Computed values

Crystal	Symmetry	Case	Method	Remark	Result
*HCN → *CN + *H on the N/Ti-terminated TiN(100) facet	-	-	optB88-vdW//rev-vdW-DF2	not checked against measurements	energy of reaction with all species adsorbed separately -0.08 eV
carbon (C)	#227	migration of the N interstitial, path: the lowest for long-range travel, charge 0	r2SCAN	this method missed its lab check	migration energy E_m at ΔV/V_0 = -1.5% (hydrostatic) 1.925 eV; migration energy E_m at ΔV/V_0 = +1.5% (hydrostatic) 1.918 eV; lowest migration barrier over all orientations under -2% biaxial strain in the (001) plane 2.409 eV; lowest migration barrier over all orientations under +2% biaxial strain in the (001) plane 2.102 eV; migration energy at -1% strain under uniaxial stress along [110], most favorable orientation 1.935 eV; migration energy at +1% strain under uniaxial stress along [110], most favorable orientation 1.833 eV
copper (Cu)	#225	interstitial B paired with interstitial C, cell with 108 lattice sites, solute–solute distance 3.87 Å, 1 bridging host atom, B 6-fold and C 6-fold coordinated to Cu	RPBE on rescaled r2SCAN geometries	not checked against measurements; the lone B has another site of nearly the same energy	E_b (positive if bound) 0.132 eV
amorphous InGaZnO4 generated with a cooling rate of 3 K/ps	-	O vacancy holding one H (charge 0; as H on metal; the missing O was bonded to 2 In, 1 Ga and 1 Zn; nearest metals Zn at 1.9 Å, Ga at 1.9 Å, In at 2.0 Å, In at 2.4 Å and Zn at 3.2 Å)	HSE06 on r2SCAN geometries	not checked against measurements; a learned potential made the glass; it may ionize in a larger cell; this form is never the stable one in HSE06	standard deviation of the full EPR spectrum due to In, Ga and H hyperfine splittings 175.8 mT; root-mean-square width of the entire electron spin resonance spectrum arising from indium, gallium and hydrogen hyperfine interactions (neglecting the nucleus that broadens it most) 51.9 mT; spin participation ratio (as a fraction of a cell of about 170 atoms) 0.048
amorphous SiO2 with 4.1 OH per nm²	-	reaction O-H* + SiH3(NSi2H6) → O-SiH3* + disilazane (first ligand exchange), 1.45 nm² cell	transition-state theory on HSE06-D3(BJ)//r2SCAN+rVV10	r2SCAN+rVV10 missed its lab check on barriers; one patch of a glass that a learned potential made	base-10 logarithm of the per-site rate (s⁻¹, per free site) of barrier crossing from the gas at 1 Torr and 100 °C 1.5; base-10 logarithm of the per-site rate (s⁻¹, per free site) of barrier crossing from the gas at 1 Torr and 200 °C 1.0; base-10 logarithm of the per-site rate (s⁻¹, per free site) of barrier crossing from the gas at 1 Torr and 300 °C 0.7; base-10 logarithm of the per-site rate (s⁻¹, per free site) of barrier crossing from the gas at 1 Torr and 400 °C 0.5; log10[k(100 °C)/s⁻¹], starting from the adsorbed state 2.5; log10[k(200 °C)/s⁻¹], starting from the adsorbed state 4.3
breaking of the Si-N bond by OH⁻(aq) in SiN_x modeled as the cluster Si(NH2)F2-NHSiH3	-	3 additional explicit water molecules, 1 M etchant, associative mechanism	DLPNO-CCSD(T)/CBS//B3LYP-D4 plus ωB97M-V/SMD solvation	this method missed its lab check	ΔG of the reactant complex vs. separated reactants (25 °C) 27.1 kJ mol⁻¹; Gibbs free energy difference ΔG at 25 °C of transition state 1 (Si-O formation accompanied by H transfer) with respect to the sum of the isolated reactants 48.9 kJ mol⁻¹; relative Gibbs energy of intermediate 1 (adduct, 25 °C, separated reactants = 0) -41.7 kJ mol⁻¹; relative free energy of the second transition structure (H transfer) at 25 °C, with the sum of the isolated reactants set to zero 11.9 kJ mol⁻¹; Gibbs free energy of the second intermediate (adduct) relative to the separated reactants at 25 °C 10.7 kJ mol⁻¹; Gibbs free energy of TS3 (Si-N bond cleavage and H transfer) relative to the separated reactants at 25 °C 13.4 kJ mol⁻¹
amorphous TiO2 with 4.1 OH/nm²	-	reaction O-H* + Ru(C6H6)(chd) → O-Ru(chd)(C6H6·H)* (Ru(C6H6)(chd) = (benzene)(1,3-cyclohexadiene)ruthenium), 1.46 nm² of surface per supercell	r2SCAN+rVV10	one patch of a glass that a learned potential made	d_TS(H–C) of the bond formed in the reaction 1.15 Å; d_TS(Ru–O) of the bond formed in the reaction 3.54 Å; d_TS(O–H) of the bond cleaved in the reaction 1.76 Å; TS imaginary frequency (lower bound) 103 cm^-1
bare Ru(0001)	-	1.57 nm² cell	r2SCAN+rVV10	-	work function 5.14 eV
F at the Σ7 (321)[-111] symmetric tilt grain boundary in bcc Mo	-	interstitial, 1.08 solute atoms per nm²	r2SCAN + Landauer transport	this method missed its lab check on pure metals' clean boundaries; may not be converged	RA_doped − RA_clean 0.053 fΩ m²; Sharvin-corrected specific resistance 0.820 fΩ m²; mean reflection coefficient for electrons 49.4 %; Landauer conductance per unit cross-sectional area 0.6028 ×10¹⁵ S/m²
clean Si(001)-2×1	-	band of the C-H stretch of CH bonded to three Si (one mode per cell) at the reacting site after the step PH3(g) → PH2* + H* (at the two atoms of one dimer (bare Si and bare C)), 2.4 nm² cell	PBEsol	the product may have lower forms	harmonic frequency 2948 cm^-1
gaseous BiBr2	-	-	PBE0-D3(BJ)	-	distance from the central Bi to the ligand Br atom 2.575 Å; intrinsic atomic orbital charge on the central Bi 0.62 e; central-atom Bi charge from Bader charge analysis 0.92 e
the gas-phase dissociative electron attachment e⁻ + Li(O2CH) → Li⁻ + O2CH	-	-	ωB97M-V//ωB97X-D3(BJ)	not checked against measurements	0 K thermochemical threshold energy 4.92 eV
SiF3-OSiH3 + HF2⁻ + NH4⁺ reaction (aqueous, Si-O cleavage, SiO2 cluster model)	-	associative mechanism, 3 additional explicit waters, preformed etchant complex at 1 mol/L	ωB97M-V/SMD//B3LYP-D4	this method missed its lab check	product complex (PC) electronic energy relative to infinitely separated reactants -116.9 kJ mol⁻¹
GaAl7N8	#8	substitutional C on the N site (C_N), ordered alloy, Wyckoff position 2a, neighbors: 3 Al + 1 Ga, mean distance 1.91 Å	DD-RSH-CAM	this charge state isn't settled	d_NN(C–Al) at q = 0 1.94 Å; distance of the C atom from the lattice site, charge 0 0.05 Å; d_NN(C–Al) at q = -1 1.90 Å; distance of the C atom from the lattice site, charge -1 0.02 Å
amorphous In-Zn oxide (In:Zn = 1:2)	-	O atom (neighbours Zn at 1.96 Å (which has 4 O), Zn at 2.00 Å (5 O), In at 2.19 Å (6 O), In at 2.31 Å (6 O); H at 2.23 Å; 2.23 Å from the defect) at interstitial H (charge 0; as H on metal; nearest metals Zn at 1.7 Å, In at 2.1 Å, In at 2.5 Å, Zn at 2.9 Å and Zn at 3.0 Å)	LAK on r2SCAN geometries	a learned potential made the glass; the structure isn't a minimum in HSE06; this form is never the stable one in HSE06	s-orbital spin population in the atom's PAW sphere 0.006 electrons; spin-up minus spin-down p occupancy of the atom's PAW sphere 0.144 electrons
polar orthorhombic ZrO2 with Si substituting for 3.12% of the cations	-	σ = 0, Zr31SiO64 SQS (one configuration), monodomain, direction 1 = longest axis, direction 3 = +P defined from the fluorite structure	r2SCAN+rVV10	not checked against measurements	elastic modulus C11 332 GPa; elastic modulus C22 365 GPa; elastic modulus C33 372 GPa; elastic modulus C23 122 GPa; elastic modulus C13 100 GPa; elastic modulus C12 123 GPa
Ga2O3 in the amorphous state	-	O atom (bonded to 3 Ga; 3.47 Å from the defect) at an O vacancy (charge 0; the missing O was bonded to 3 Ga; nearest metals Ga at 1.6 Å, Ga at 1.6 Å, Ga at 3.0 Å, Ga at 3.1 Å and Ga at 3.8 Å)	LAK on r2SCAN geometries	such values missed their lab check; a learned potential made the glass; the sign means little, as η is near 1	¹⁷O quadrupole coupling C_Q (eQV_zz/h) -5.07 MHz
perovskite SrTiO3 with 1 La for Sr and 1 Al for Ti in 8 formula units	-	one quasi-random cell, stress-free	PBEsol	not checked against measurements	formation energy relative to 0.875 perovskite SrTiO3 + 0.125 perovskite LaAlO3 18.9 meV per formula unit
(0001) LaF3 surface	-	reaction La* + 3 F* + CH3SH(g) → La vacancy + LaF2(SCH3)(g) + HF(g) at a top La atom (originally bonded to 9 F), periodic surface cell, 1.33 nm² in area	RPBE//r2SCAN+rVV10	r2SCAN+rVV10 missed its lab check on which materials etch	ΔE_overall per atom removed 4.06 eV
gas-phase dissociation 1-C6H12 → CH2CHCH2CH2 + C2H5	-	parent molecule: 1-hexene	PBE0-D3(BJ)//ωB97X-D3(BJ)	not checked against measurements	bond dissociation energy at 0 K 3.58 eV
freestanding (001)-oriented Hf0.5Zr0.5O2 thin film 4 cation layers thick, cut from the ferroelectric orthorhombic Pca2_1 phase	-	polar axis: c, cation order: alternating Hf/Zr planes, substitution: 2 F for one O, substitutions per face: 2 per 26 Å² cell, face labels: by as-cut polarization	r2SCAN+rVV10	not checked against measurements; the film left that phase as it relaxed, and what it became depends on the search	mean cation–F bond length for 2-coordinate F on the negatively polarized surface 2.11 Å; average Bader charge of F bonded to 2 cations at the negative polar face -0.75 e; mean cation–O bond length for 3-coordinate O on the negatively polarized surface 2.07 Å; average Bader charge of O bonded to 3 cations at the negative polar face -1.29 e
reaction 2 TaI5(g) + 11 Al(CH3)3(g) → Ta2Al(s) + 10 Al(CH3)2I(g) + 13 CH3(g)	-	-	ωB97M(2) with measured sublimation enthalpies and rev-vdW-DF2's formation energy of the solid	the same calculation in ωB97M-V missed its lab check	reaction enthalpy at 298 K 17.58 eV
gas-phase dissociative electron attachment e⁻ + Al(NMe2)3 → Al(NMe2)2 + NMe2⁻	-	-	r2SCAN-D4//ωB97X-D3(BJ)	not checked against measurements	0 K thermochemical threshold energy 3.23 eV
monoclinic HfO2	P21/c	interstitial Fe, charge 0, spin 1, about C1 symmetry, nucleus: O with 3 Hf at 2.06 to 2.18 Å, 2.52 Å from the atom with the most spin	HSE06	-	site-projected net spin of p character (PAW sphere) 0.018 electrons